Li2Bi4Te (R-3m) | r2SCAN+D4 | magnetic moment: 0.0 μB per atom
orthorhombic CuYO2 (Pmmn) | r2SCAN+U | magnetic moment: 0.0 μB per atom
hexagonal Ti3LiNa2As3 (P6_3/mcm) | DFT-r2SCAN | magnetic moment: 0.0 μB per atom
hexagonal V3CrO9 (P6_3/mmc) | DFT-r2SCAN | magnetic moment: 0.0 μB per atom